Computed values

DFT (LDA) gives trigonal Sn6STe5 in P-3m1 (-4.5% isotropic strain within the (10-10) plane) a volume of 27.9 Å³/atom.
DFT-r2SCAN gives tetragonal FeCoNi2 in P4/mmm (-1% isotropic strain within the (001) plane) a lattice constant a of 3.447 Å, a lattice constant c of 3.617 Å, a density of 8.971 g/cm³, a mean distance to the nearest neighbour of 2.437 Å, a shortest distance from Fe to its first shell of neighbours of 2.437 Å and a longest distance from Fe to its first shell of neighbours of 2.498 Å.
DFT-PBEsol gives rhombohedral NaAg2ScCl6 in R-3 (uniaxial [1-100] strain of +1%) a volume of 23.3 Å³/atom.
DFT-r2SCAN gives SiC in Imm2 (+1.6% biaxial strain in the (100) plane, other dimensions held) an energy relative to the unstrained cell of 9.490 meV/atom and a mean in-plane stress, positive in tension of 8.495 GPa.
DFT-r2SCAN predicts that In3Ga2As5 in R3m (+1.5% biaxial strain in the (0001) plane) has an energy relative to the unstrained cell of 4.639 meV/atom and a mean in-plane stress, positive in tension of 1.846 GPa.
DFT-r2SCAN gives hexagonal Hf2Mn2Al3 in P6/mmm (remark: not the ground state) a density of states within about 0.4 eV of the Fermi level of 0.668 states/eV per atom, a spin polarisation near the Fermi level of 15.29 %, a highest zone-centre vibration of the computed cell of 510.7 cm⁻¹ and a largest spin moment on one atom of 3.756 μB.
PET-OMat-S (machine-learned potential) predicts that tetragonal Mg2CdZnO4 in P-4m2 has a lowest optical phonon at the zone centre (negative if imaginary) of 78.12 cm⁻¹, a mean lattice thermal conductivity at 300 K of 20.62 W/(m K), a lattice thermal conductivity across the c axis at 300 K of 25.06 W/(m K), a lattice thermal conductivity along the c axis at 300 K of 11.74 W/(m K) and a mean lattice thermal conductivity at 300 K with a single isotope of each element of 21.92 W/(m K).
HSE12s gives V2Co3Al in P4/mmm a density of states within about 0.2 eV of the Fermi level of 0.307 states/eV per atom, a spin polarisation near the Fermi level of 16.83 % and a largest spin moment on one atom of 2.053 μB.
PET-MAD-S 1.6 (machine-learned potential) gives rhombohedral Al7PAs4Sb2 in R3m (remark: without LO-TO splitting) a highest zone-center phonon frequency of 433 cm-1.
TM predicts that monoclinic ZrTaWMo in Pm has a density of states within about 0.2 eV of the Fermi level of 1.020 states/eV per atom and a mean Fermi velocity of 4.212 10⁵ m/s.
PBEsol0 predicts that MgScIrGe in F-43m has a theoretical band gap of 1.52 eV.
DFT-r2SCAN predicts that orthorhombic AgPt3 in Pmmm has a bulk modulus of 217 GPa.
HISS predicts that triclinic MnCr2Se4 in P-1 (-1% isotropic strain within the (001) plane) (remark: doubtful) has a theoretical band gap of 1.77 eV.
evGW0@r2SCAN predicts that CsCaBr2Cl in Cmmm has a theoretical band gap of 7.52 eV.
DFT-HSE06 predicts that BeHF in I212121 (-1% biaxial strain in the (100) plane) has a theoretical band gap of 7.95 eV.
MACE-MPA-0 (machine-learned potential) predicts that orthorhombic TaWAl in Fmm2 has a formation energy of -0.10 eV/atom.
DFT-PBEsol gives monoclinic Zn4S2SeTe in Pm (uniaxial [100] strain of -0.8%) (remark: doubtful) a mean electronic relative permittivity of 7.132 and a long-wavelength refractive index (mean over directions) of 2.671.
DFT-r2SCAN gives rhombohedral RuPt2Al4 in R-3m (uniaxial [0001] strain of -1%) a lattice constant a of 4.224 Å, a lattice constant c of 20.39 Å, a density of 9.472 g/cm³, a mean distance to the nearest neighbour of 2.531 Å, a shortest distance from Ru to its first shell of neighbours of 2.606 Å and a longest distance from Ru to its first shell of neighbours of 2.968 Å.
PET-OMat-S (machine-learned potential) gives monoclinic Cu2Ge4Sb5As in Cm a shear modulus (Hill average) of 20.12 GPa, a Young's modulus (Hill average) of 52.96 GPa, a highest zone-centre vibration of the computed cell of 231.6 cm⁻¹, an energy of mixing from CuGe2As3 and CuGe2Sb3 in the Imm2 structure of 1.282 meV/atom, a Poisson's ratio (Hill average) of 0.316 and a longitudinal speed of sound in a polycrystal of 3.687 km/s.
GFN1-xTB (tight binding) predicts that trigonal TaTi5C3 in P31m (remark: without LO-TO splitting) has a highest zone-center phonon frequency of 606 cm-1.
r2SCAN+rVV10 gives monoclinic In5GaAs2Sb4 in C2 (+4.5% isotropic strain within the (001) plane) an energy relative to the unstrained cell of 31.76 meV/atom and a mean in-plane stress, positive in tension of 3.470 GPa.
HSEsol+SOC gives MgCd2HgS2Se2 in Pm a mean electron effective mass of 0.14 m_e.
LDA+SOC gives trigonal Co2Zn2Ge in P-3m1 (remark: doubtful: the average over energy may be far from the value at the Fermi level itself, and can even change the other way) a density of states within about 0.2 eV of the Fermi level of 0.620 states/eV per atom.
DFT-PBEsol gives tetragonal Pd5AuIn2 in I4/mmm an elastic constant C44 of 81.05 GPa, a Poisson's ratio (Hill average) of 0.357, a longitudinal speed of sound in a polycrystal of 4.395 km/s, a transverse speed of sound in a polycrystal of 2.070 km/s and an elastic Debye temperature of 275.4 K.